First-principles data

## monoclinic PdSe2 (palladium selenide) [P2_1/c], point defect Ag_Pd, 1 in 12
r2SCAN+rVV10 results
calculated energy of the lowest unoccupied state relative to the highest occupied state: 0.000 eV

## triclinic AuGaTe2 (gold gallium telluride) [P1], point defect Bi_Te (site 1 of 4), 1 in 12
rev-vdW-DF2 results
remark: doubtful: it includes the strain energy of another functional's geometry
ΔE_sub: 0.62 eV

## trigonal Ga1 In5 Se2 Te4 [P3m1], point defect Si_In (site 4 of 5), 1 in 15
mBEEF results
remark: doubtful: it includes the strain energy of another functional's geometry
ΔE_sub: 1.44 eV

## rhombohedral C3 N1 Nb2 Ti2 [R-3m], (11-20) surface, 7.7 Å film
DFT-HSE06 results
calculated band-gap energy: 0.00 eV

## In1 S3 Si1, ultrathin sheet
HSE12 results
calculated largest gap near E_F: 2.735 eV
calculated energy of the lowest unoccupied state relative to the highest occupied state: 2.735 eV

## tetragonal Ga2 Ge1 Te1 [I-42d]
vdW-DF-C09 results
remark: doubtful: the gap is so narrow that the bands may be crossed or inverted
calculated band-gap energy: 0.08 eV

## tetragonal Nb4O5 (niobium oxide) [P4_2/nmc], substitutional vanadium impurity at the niobium site, 1 in 16
DFT-PBEsol results
ΔE_sub: 0.52 eV

## monazite-type SrSeO4, (001) surface, 10.4 Å film
PBEsol+D3(BJ) results
calculated band-gap energy: 3.89 eV

## Hf4GaGeC2 [P-6m2], (11-20) surface, 4.9 Å film
DFT-PBEsol results
E_surf: 2.47 J/m^2

## monoclinic Ti3W5 intermetallic [C2/m], point defect W_Ti^× (next to 8 Ti and 6 W), 24-atom cell, W-rich
DFT-PBEsol results
defect formation enthalpy ΔH_f: -0.33 eV

## SnS [P4/nmm]
r2SCAN-L results
remark: doubtful: it relaxed to a cell whose proportions differ from the given one's by over 8%
formation enthalpy: -0.48 eV/atom
lab value: SnS (Pnma): formation enthalpy = -100 kJ/mol (298 K)

## tetragonal Hf2Zr2NbN5 (hafnium zirconium niobium nitride) [I4mm], point defect C_N (next to 4 Hf and 2 Zr), 1 in 25
DFT-r2SCAN results
density of states N(E) averaged over approximately E_F ± 0.4 eV: 0.297 states/eV per atom

## Mg4In4Sn [I4/mmm], (001) surface, 4.4 Å film
PBEsol+D3(BJ) results
vacuum work function: 3.75 eV

## tetragonal Cu2 Mg1 Se4 Si1 [I-42m], (100) surface, 14.2 Å film
GAM results
valence band maximum below the vacuum level: 5.63 eV

## rhombohedral CoPt intermetallic [R3m], (11-20) surface, 6.7 Å film
DFT-PBEsol results
density of states N(E) averaged over approximately E_F ± 0.2 eV: 1.233 states/eV per atom
spin polarisation of the electronic states near the Fermi level: -42.25 %
largest single-site spin moment (m_max): 2.070 μ_B

## cubic Y3Cu3Sb4 (yttrium copper antimonide) [I-43d]
DFT (LDA) results
calculated largest gap near E_F: 0.276 eV
calculated energy of the lowest unoccupied state relative to the highest occupied state: 0.276 eV

## TaNiSi [P-62m], (10-10) surface, 10.6 Å film
DFT-PBEsol results
E_surf: 3.04 J/m^2

## Ga2O3 [Pbcn], (010) surface, 5.0 Å film
r2SCAN+D3(BJ)-ATM results
calculated band-gap energy: 1.81 eV
lab value: bulk Ga2O3 (β, C2/m): optical gap = 4.55 eV (single crystal, (010) face, UV transmission)

## tetragonal YRh4Ge2 (yttrium rhodium germanide) [P4_2/mnm], (001) surface, 9.6 Å film
HISS results
vacuum work function: 4.42 eV

## monoclinic S1 Sc1 Se1 [C2/m], (001) surface, 10.1 Å film
PET-MAD-S 1.6 (machine-learned potential) results
E_surf: 0.37 J/m^2

## Ti4Zn [I4/mmm], Nb substituting for Ti (next to 12 Ti), 1 in 20
DFT-PBEsol results
ΔE_sub: 0.16 eV

## orthorhombic BaRu2O6 (barium ruthenium oxide) [Pbam], (100) surface, 9.0 Å film
DFT-r2SCAN results
E_surf: 0.89 J/m^2

## ScI3, Ti substituting for Sc in a sheet, 1 in 8
DFT-PBEsol results
E_vac − E_CBM: 4.66 eV

## orthorhombic ordered Ga0.5Al0.5As0.5Sb0.5 [Pmm2], (010) surface, 14.6 Å film
WC results
valence band maximum below the vacuum level: 4.61 eV

## monoclinic MgBeCd2Te4 (magnesium beryllium cadmium telluride) [Cm], (010) surface, 11.0 Å film
DFT-PBEsol results
calculated band-gap energy: 1.80 eV

## rhombohedral La2GaTe (lanthanum gallium telluride) [R-3m], (11-20) surface, 8.6 Å film
DFT-r2SCAN results
E_surf: 0.91 J/m^2

## cubic F6 Li1 P1 [Fm-3m]
DFT-r2SCAN results
volume per atom: 11.9 Å³ per atom

## orthorhombic Hg1 S2 Te1 Zn2 [Imm2]
PET-MAD-S 1.6 (machine-learned potential) results
B_0: 58 GPa

## cubic ordered Pt3Al0.5In0.5 [Fm-3m]
SevenNet-0 (machine-learned potential) results
formation enthalpy: -0.52 eV/atom

## Zr2InN [Cmcm], (001) surface, 9.2 Å film
TASK results
density of states N(E) averaged over approximately E_F ± 0.2 eV: 0.490 states/eV per atom

## tetragonal Zr3S (zirconium sulfide) [I-4]
PET-OMat-S (machine-learned potential) results
elastic constant C44: 50.81 GPa
Hill-averaged Poisson ratio: 0.298
longitudinal wave velocity of the polycrystalline aggregate: 5.338 km/s
polycrystalline transverse sound velocity: 2.862 km/s
Debye temperature from elastic constants: 353.7 K

## tetradymite-type Bi2Se2Te, point defect O_Se, 1 in 14
r2SCAN+D3(BJ) results
ΔE_sub: -0.53 eV